DFT results

Task: estimate the PBEsol result for Cs$_{4}$Rb$_{4}$TeSe$_{3}$ (I4mm, tetragonal).
Answer: incompressibility 14 GPa

Q: What does r2SCAN give for SrPd$_{2}$P$_{4}$ (I4/mmm, tetragonal)?
A: The incompressibility is 100 GPa.

Q: What does r2SCAN give for HfZrO (P3m1, trigonal)?
A: The incompressibility is 180 GPa.

Q: What does PET-OMat-S (machine-learned potential) give for TaW2Mo2 (R-3m)?
A: The incompressibility is 257 GPa.